First-principles data

## 4H-SiC, Cl dopant on a C site, 4H polytype, C(h) site, q = -1, no phonon-carrier scattering, defect concentration 1×10²⁰ cm⁻³, directionally averaged
HSE06 (partly with r2SCAN force constants) + T-matrix and Boltzmann transport results
remark: the same calculation in r2SCAN missed its lab check on dopants that give free carriers; the defect's scattering is probably a little low; from a small supercell, whose images affect the defect strongly
κ_L at 200 K: 413 W/m·K
κ_L at 400 K: 160 W/m·K
κ_L at 600 K: 106 W/m·K

## wurtzite InN in P63mc, Y dopant on an In site, defect charge q = 0, n_def = 1 × 10^20 cm^-3, orientation-averaged
HSE06 (partly with r2SCAN force constants) + T-matrix and Boltzmann transport results
remark: the same calculation in r2SCAN missed its lab check
κ_L at 200 K: 147 W/m·K
κ_L at 400 K: 71.5 W/m·K
κ_L at 600 K: 46.2 W/m·K

## ZnTe in F-43m, F on Te's site, charge +1, F relaxed off the site, no free-carrier scattering, 1e20 defects/cm³
HSE06 (partly with r2SCAN force constants) + T-matrix and Boltzmann transport results
remark: the same calculation in r2SCAN missed its lab check on dopants that give free carriers; the defect's scattering is probably a little low
κ_L at 200 K: 8.67 W/m·K
κ_L at 400 K: 5.63 W/m·K
κ_L at 600 K: 4.17 W/m·K

## cubic aluminum antimonide AlSb in F-43m, Co dopant on an Al site, q = -1, S = 3/2, without phonon–carrier scattering, n_def = 1×10²⁰ cm⁻³
r2SCAN + T-matrix and Boltzmann transport results
remark: this method missed its lab check on dopants that give free carriers; the defect's scattering is probably a little low; leaves out scattering by the defect's spin or reorientation
κ_L at 200 K: 63.6 W/m·K
κ_L at 400 K: 33.4 W/m·K
κ_L at 600 K: 21.6 W/m·K

## zincblende ZnSe, P dopant on a Se site, 1×10²⁰ cm⁻³ of defects in the -1 charge state, neglecting phonon-carrier scattering
HSE06 (partly with r2SCAN force constants) + T-matrix and Boltzmann transport results
remark: the same calculation in r2SCAN missed its lab check on dopants that give free carriers; the defect's scattering is probably a little low
κ_L at 200 K: 23.9 W/m·K
κ_L at 400 K: 11.4 W/m·K
κ_L at 600 K: 7.15 W/m·K

## zinc-blende GeSi in F-43m, interstitial C, ordered model, charge +1, 1 unpaired electron, no free-carrier scattering, 1e20 defects/cm³
HSE06 (partly with r2SCAN force constants) + T-matrix and Boltzmann transport results
remark: the same calculation in r2SCAN missed its lab check on dopants that give free carriers; leaves out scattering by the defect's spin or reorientation; from a small supercell, whose images affect the defect strongly; the real, disordered material conducts heat much less well
κ_L at 200 K: 65.6 W/m·K
κ_L at 400 K: 38.6 W/m·K
κ_L at 600 K: 29.3 W/m·K

## zincblende BN, interstitial Mo atom, neutral charge state, defect density 1×10²⁰ cm⁻³
PBEsol (partly with r2SCAN force constants) + T-matrix and Boltzmann transport results
remark: the same calculation in r2SCAN missed its lab check; from a small supercell, whose images affect the defect strongly
κ_L at 200 K: 231 W/m·K
κ_L at 400 K: 160 W/m·K
κ_L at 600 K: 151 W/m·K